Calculated properties

crystal & space group & case & functional & remark & result \\
\hline
monoclinic HZO & Pc, No. 7 & $\mathrm{La_{Hf}}$–$\mathrm{Sc_{Hf}}$ pair, an ordered alloy & HSE & the host may rearrange around La_Hf–Sc_Hf(+2) & M$_{tot}$ (q = +2) 2 μ_B \\
monoclinic hafnium oxide & P2$_1$/c, No. 14 & $\mathrm{Mg_{Hf}}$–$\mathrm{N_{O}}$ pair & HSE & the host may rearrange around Mg_Hf–N_O(+5); Mg_Hf–N_O(+5) may not be converged & M$_{tot}$ (q = +5) 0 μ_B \\
4H-silicon carbide & - & $\mathrm{C_{i}}$–$\mathrm{N_{i}}$ pair & HSE & - & M$_{tot}$ (q = +1) 0 μ_B; M$_{tot}$ (q = -1) 0 μ_B \\
baddeleyite (zirconia) & - & $\mathrm{Hf_{Zr}}$–$\mathrm{La_{Zr}}$ pair & HSE & the host may rearrange around Hf_Zr–La_Zr(+1) & M$_{tot}$ (q = +1) 2 μ_B \\
α-quartz silica & - & $\mathrm{Hf_{Si}}$–$\mathrm{K_{i}}$ pair & HSE & - & M$_{tot}$ (q = +1) 0 μ_B \\
monoclinic IGZO & P2/m, No. 10 & $\mathrm{Li_{Zn}}$–$\mathrm{V_{Zn}}$ pair, an ordered alloy & HSE & - & M$_{tot}$ (q = -2) 1 μ_B; M$_{tot}$ (q = -3) 0 μ_B \\
zinc selenide & - & $\mathrm{Al_{Zn}}$–$\mathrm{V_{Se}}$ pair & HSE & the host may rearrange around Al_Zn–v_Se(-1) & M$_{tot}$ (q = -1) 0 μ_B \\
θ-alumina & - & $\mathrm{Si_{Al}}$–$\mathrm{V_{Al}}$ pair & HSE & the host may rearrange around Si_Al–v_Al(-1) & M$_{tot}$ (q = -1) 1 μ_B \\
gallium nitride & - & $\mathrm{Cd_{Ga}}$ center & HSE & - & M$_{tot}$ (q = 0) 1 μ_B; M$_{tot}$ (q = -1) 0 μ_B \\
bixbyite In2O3 & Ia-3 & C on O's site next to interstitial H & HSE & - & M$_{tot}$ (q = +1) 0 μ_B; M$_{tot}$ (q = -1) 0 μ_B \\
monoclinic gallium oxide & - & $\mathrm{F_{O}}$–$\mathrm{V_{Ga}}$ pair & HSE & - & M$_{tot}$ (q = 0) 2 μ_B; M$_{tot}$ (q = -1) 1 μ_B; M$_{tot}$ (q = -2) 0 μ_B \\